crystal & case & theory & remark & result \\
\hline
gaseous GaF3(C2H4) & name: (ethylene)trifluorogallium & ωB97M-V//ωB97X-D3(BJ) & - & adiabatic minus vertical energy of the cation (relaxed cation is a loose complex of fragments) -1.80 eV \\
gaseous MnMe & name: methylmanganese & ωB97M-V//ωB97X-D3(BJ) & a ground state's spin is unsure & E(cation//cation) − E(cation//neutral) -0.12 eV; change in anion energy upon geometry optimization from the neutral structure 0.00 eV \\
gaseous Cu(acac) & name: (acetylacetonato)copper & ωB97M-V//ωB97X-D3(BJ) & - & E(cation//cation) − E(cation//neutral) -0.40 eV \\
gaseous AlH(tBu) & name: (tert-butyl)hydridoaluminium & ωB97M-V//ωB97X-D3(BJ) & - & E(cation//cation) − E(cation//neutral) -0.70 eV; change in anion energy upon geometry optimization from the neutral structure -0.32 eV \\
gaseous Ga(allyl)Me2 & name: (allyl)dimethylgallium & ωB97M-V//ωB97X-D3(BJ) & - & E(cation//cation) − E(cation//neutral) -0.87 eV \\
gaseous RhCp2 & name: bis(cyclopentadienyl)rhodium & ωB97M-V//ωB97X-D3(BJ) & - & E(cation//cation) − E(cation//neutral) -0.33 eV \\
gaseous NbCl4(SMe) & name: tetrachloro(methanethiolato)niobium & ωB97M-V//ωB97X-D3(BJ) & - & E(cation//cation) − E(cation//neutral) -0.89 eV; change in anion energy upon geometry optimization from the neutral structure -0.38 eV \\
gaseous Ni(C2H4)(CO)2 & name: dicarbonyl(ethylene)nickel & ωB97M-V//ωB97X-D3(BJ) & - & E(cation//cation) − E(cation//neutral) -0.48 eV; change in anion energy upon geometry optimization from the neutral structure -0.11 eV \\
gaseous InH(NH2)2 & name: diamidohydridoindium & ωB97M-V//ωB97X-D3(BJ) & - & E(cation//cation) − E(cation//neutral) -0.52 eV \\
gaseous NBr & name: nitrogen monobromide & ωB97M-V//ωB97X-D3(BJ) & spin-contaminated & E(cation//cation) − E(cation//neutral) -0.26 eV \\
gaseous GeF(OH)2 & name: fluorodihydroxogermanium & ωB97M-V//ωB97X-D3(BJ) & - & E(cation//cation) − E(cation//neutral) -1.30 eV; change in anion energy upon geometry optimization from the neutral structure -0.94 eV \\
gaseous Ga(dmae) & name: (2-dimethylaminoethoxo)gallium & ωB97M-V//ωB97X-D3(BJ) & - & E(cation//cation) − E(cation//neutral) -0.43 eV \\
gaseous TiCpMe2 & name: (cyclopentadienyl)dimethyltitanium & ωB97M-V//ωB97X-D3(BJ) & - & E(cation//cation) − E(cation//neutral) -0.29 eV; change in anion energy upon geometry optimization from the neutral structure -0.29 eV \\
gaseous TiCpCl3 & name: trichloro(cyclopentadienyl)titanium & ωB97M-V//ωB97X-D3(BJ) & - & E(cation//cation) − E(cation//neutral) -0.37 eV; change in anion energy upon geometry optimization from the neutral structure -0.49 eV \\
gaseous NEt3 & name: triethylamine & ωB97M-V//ωB97X-D3(BJ) & - & E(cation//cation) − E(cation//neutral) -0.63 eV \\
gaseous BeMe2 & name: dimethylberyllium & ωB97M-V//ωB97X-D3(BJ) & - & E(cation//cation) − E(cation//neutral) -0.45 eV \\